rock-salt MgO, Tc incorporated on the Mg sublattice, charge +1, spin 1, about D4h symmetry, nucleus: Mg with 6 O at 2.07 to 2.14 Å, 3.02 Å from the atom with the most spin, mean of 8 alike; PBEsol on HSE06 geometries (remark: the isotropic part lacks core polarization); isotropic hyperfine constant a(²⁵Mg) -0.97 MHz; anisotropic ²⁵Mg hyperfine coupling constant b (A∥ = a + 2b) -0.17 MHz
4H-SiC in P63mc, Cl on C's site next to Mg on Si's site, 4H polytype, charge 0, spin 1/2, on the hexagonal site of C and the quasi-cubic site of Si, about C1 symmetry, nucleus: Mg with 3 C at 2.02 to 2.03 Å and 1 Cl at 2.32 Å, part of the defect, 3.87 Å from the atom with the most spin; r²SCAN on HSE06 geometries (remark: the isotropic part lacks core polarization); isotropic hyperfine constant a(²⁵Mg) 0.03 MHz; anisotropic ²⁵Mg hyperfine coupling constant b (A∥ = a + 2b) -0.06 MHz
wurtzite AlN in P63mc, Mg on Al's site next to Ti on Al's site, charge +1, spin 1/2, about Cs symmetry, nucleus: Mg with 4 N at 1.98 to 2.21 Å, part of the defect, 2.21 Å from the atom with the most spin; DD-PBE0 on HSE06 geometries (remark: the isotropic part lacks core polarization); isotropic hyperfine constant a(²⁵Mg) 8.52 MHz; anisotropic ²⁵Mg hyperfine coupling constant b (A∥ = a + 2b) -2.08 MHz